Computed values

reaction of SiH3-OH with HF in water that breaks the Si-O bond, plus 3 explicit H2O, etchant conc. 1 M, proceeding associatively by LC-ωPBE-D3(BJ)/SMD//B3LYP-D4 (remark: this method missed its lab check) → Gibbs energy of the second intermediate relative to the separated reactants (adduct, 25 °C) 9.6 kJ/mol, Gibbs energy of the product complex relative to the separated reactants (25 °C) 15.1 kJ/mol
wet-etch step in which H3PO4 in water breaks the Si-O bond of the SiO2 cluster model Si(OH)3-OSiH3, plus 6 explicit H2O, etchant conc. 1 M, proceeding associatively by PBE0-D3(BJ)/SMD//B3LYP-D4 (remark: this method missed its lab check; a structure keeps a stray imaginary mode) → Gibbs energy of the second intermediate relative to the separated reactants (adduct, 25 °C) 62.7 kJ/mol